Calculated properties

1. ordered BeCl1.5I0.5 in Cm, no. 8, Cu_Be, site fraction 1/12: r²SCAN+D3(BJ) net spin magnetic moment per cell 1 μ_B, maximum atom-resolved spin moment 0.505 μ_B
2. Rb2NiS2 in Immm, no. 71, As_S, doped with 12.5% arsenic: DFT (LDA) net spin magnetic moment per cell 1 μ_B, maximum atom-resolved spin moment 0.292 μ_B
3. CaCuW2O8 in P-1, neutral O vacancy (site 3 of 4), 36-atom cell: DFT-r2SCAN net spin magnetic moment per cell 1 μ_B, maximum atom-resolved spin moment 0.604 μ_B
4. Mg3WN4 in Pmn21, no. 31, Ta_W, site fraction 1/4: AK13 net spin magnetic moment per cell 1 μ_B, maximum atom-resolved spin moment 0.201 μ_B
5. SnP2O6F2 in P-3, Ge substituting for P, 1 in 6: r²SCAN+D3(BJ) net spin magnetic moment per cell 1 μ_B, maximum atom-resolved spin moment 0.207 μ_B
6. tetragonal SrTiO3 in I4/mcm, Co substituting for Ti, 1 in 8: DFT-r2SCAN net spin magnetic moment per cell 5 μ_B, maximum atom-resolved spin moment 3.266 μ_B
7. Al2BiSbO8 in Cmmm, neutral Al vacancy, 24-atom cell: BEEF-vdW net spin magnetic moment per cell 2.97 μ_B, maximum atom-resolved spin moment 0.456 μ_B
8. In2Ga2SSe3 in P1, As substituting for S (site 2 of 2), 1 in 4: rVV10 (remark: doubtful) net spin magnetic moment per cell 0.420 μ_B, maximum atom-resolved spin moment 0.047 μ_B
9. Rb2NaRhBr6 in P-3m1, no. 164, neutral Vac_Br, 30-site supercell: DFT-r2SCAN net spin magnetic moment per cell 1 μ_B, maximum atom-resolved spin moment 0.740 μ_B
10. Li2CrO2F in P-3m1, neutral O interstitial, 24-atom cell: WC (remark: not the ground state) net spin magnetic moment per cell 12 μ_B, maximum atom-resolved spin moment 2.305 μ_B
11. ordered In0.4Al0.6N in C2, no. 5, Zn_Al (site 1 of 2), site fraction 1/9: DFT-PBEsol net spin magnetic moment per cell 1 μ_B, maximum atom-resolved spin moment 0.156 μ_B
12. CdSnPSb in I212121, no. 24, Fe_Sn, site fraction 1/8: DFT-PBEsol (remark: doubtful: the moment doesn't fit the electron count, so bands are partly filled on this k-mesh) net spin magnetic moment per cell 1.333 μ_B, maximum atom-resolved spin moment 1.089 μ_B
13. V2OF4 in P-1, no. 2, Ti_V, site fraction 1/8: BEEF-vdW net spin magnetic moment per cell 15 μ_B, maximum atom-resolved spin moment 2.493 μ_B
14. Mg2PbF6 in P-31m, neutral F vacancy, 27-atom cell: MS2 net spin magnetic moment per cell 1 μ_B, maximum atom-resolved spin moment 0.406 μ_B
15. CsFeGaF6 in P312, no. 149, neutral Ga_i, 27-site supercell: DFT-r2SCAN (remark: doubtful: the moment doesn't fit the electron count, so bands are partly filled on this k-mesh) net spin magnetic moment per cell 12.43 μ_B, maximum atom-resolved spin moment 3.571 μ_B
16. SrMg2CrN4 in Pmn21, no. 31, S_N (site 1 of 3), site fraction 1/16: DFT-r2SCAN net spin magnetic moment per cell 1 μ_B, maximum atom-resolved spin moment 0.785 μ_B
17. BaTiN2 in P4/nmm, no. 129, neutral Vac_Ti, 32-site supercell: mBEEF net spin magnetic moment per cell 4 μ_B, maximum atom-resolved spin moment 0.704 μ_B
18. V2Si2O7 in C2/m, no. 12, In_Si, site fraction 1/6: DFT-r2SCAN net spin magnetic moment per cell 11 μ_B, maximum atom-resolved spin moment 1.587 μ_B
19. Ag2ZnI4 in Pmn21, no. 31, Ga_Zn, site fraction 1/4: DFT-r2SCAN net spin magnetic moment per cell 1 μ_B, maximum atom-resolved spin moment 0.280 μ_B
20. Nb2Mn3Ge in R-3m, no. 166, neutral Vac_Mn, 24-site supercell: DFT-HSE06 (remark: doubtful) net spin magnetic moment per cell 31.61 μ_B
21. SrTaNO2 in P4mm, no. 99, neutral Vac_Sr, 30-site supercell: DFT-r2SCAN (remark: doubtful) net spin magnetic moment per cell 2 μ_B
22. Cs3H2Br in P-3m1, no. 164, Ba_Cs (next to 6 H), site fraction 1/12: DFT-PBEsol (remark: doubtful) net spin magnetic moment per cell 0.445 μ_B, maximum atom-resolved spin moment 0.009 μ_B
23. SbTaO4 in Pnna, no. 52, N_O (2-fold site), doped with 3.12% nitrogen: SOGGA net spin magnetic moment per cell 1.003 μ_B, maximum atom-resolved spin moment 0.479 μ_B
24. ordered CsLi2As0.5Sb0.5 in Pmm2, no. 25, neutral Vac_Sb, 32-site supercell: AM05 (remark: doubtful: the moment doesn't fit the electron count, so bands are partly filled on this k-mesh) net spin magnetic moment per cell 0.746 μ_B, maximum atom-resolved spin moment 0.008 μ_B
25. Cu2ZnSnSe4 in I-42m, Cr substituting for Cu, 1 in 8: DFT-r2SCAN (remark: doubtful: the moment doesn't fit the electron count, so bands are partly filled on this k-mesh) net spin magnetic moment per cell 4.63 μ_B, maximum atom-resolved spin moment 3.834 μ_B
26. Au3VSe4 in P-43m, no. 215, Cl_Se, site fraction 1/16: AM05 net spin magnetic moment per cell 1 μ_B, maximum atom-resolved spin moment 1.136 μ_B
27. Mg4Cd4S2AsTe5 in C2, far pair: r²SCAN+D3(BJ)-ATM net spin magnetic moment per cell 1.987 μ_B, maximum atom-resolved spin moment 0.434 μ_B
28. Ba3Se2Po in P-3m1, no. 164, neutral H_i, 24-site supercell: r²SCAN+D4 net spin magnetic moment per cell 1 μ_B
29. ordered AlP0.8Sb0.2 in Cm, no. 8, neutral Vac_P (site 3 of 4), 50-site supercell: mBEEF net spin magnetic moment per cell 0.997 μ_B, maximum atom-resolved spin moment 0.082 μ_B
30. Sr2CuO2At in R-3m, no. 166, Cd_Cu, site fraction 1/4: DFT (LDA) (remark: doubtful: the moment doesn't fit the electron count, so bands are partly filled on this k-mesh) net spin magnetic moment per cell 0.852 μ_B, maximum atom-resolved spin moment 0.134 μ_B
31. Al3P2As in P-4m2, Pb substituting for Al (site 4 of 4), 1 in 24: DFT-HSE06 (remark: doubtful) net spin magnetic moment per cell 0.500 μ_B, maximum atom-resolved spin moment 0.065 μ_B
32. fluorite NpO2, Ta_Np, site fraction 1/8: DFT-PBEsol net spin magnetic moment per cell 22 μ_B, maximum atom-resolved spin moment 2.829 μ_B